DFT results

Calculations on C12O12Ru4S4 in I-43m (at 4.5 GPa) with r²SCAN+rVV10 (remark: doubtful) yield a directionally averaged hole effective mass (harmonic mean) of 4.026 mₑ. With HSEsol, we obtain for C4H12Br4FeAs in F-43m (at 3 GPa) a directionally averaged hole effective mass (harmonic mean) of 0.778 mₑ and a largest atomic spin magnetic moment of 3.947 μ_B. With DFT (r2SCAN), we obtain for SrCuInS3 in Cmcm (-1.5% uniaxial strain along [001], other dimensions held) a mean NN distance of 2.494 Å, a d_min(Cu–first shell) of 2.325 Å and a distance from Cu to its farthest first-shell neighbor of 2.368 Å. With PBEsol+SOC, we obtain for LiTbNiSn in F-43m a magnetic moment of 1.48 μB per atom. With GLLB-SC, we obtain for indium monosulfide in Pnnm a directionally averaged hole effective mass (harmonic mean) of 0.809 mₑ. Calculations on Ba5P4 in Cmce with LAK yield a theoretical bandgap energy of 1.38 eV. Calculations on Fe2CoMn3 in P2/m (on the lattice of Fe2CoPt3) with hybrid DFT (HSE06) yield a magnetic moment of 3.33 μB per atom. Calculations on KYZnCl6 in P312 with BEEF-vdW yield a G_Hill of 7.57 GPa, a modulus of elasticity (Hill average) of 20.12 GPa, an elastic modulus C11 of 39.87 GPa, an elastic modulus C12 of 21.10 GPa and an elastic modulus C13 of 12.58 GPa.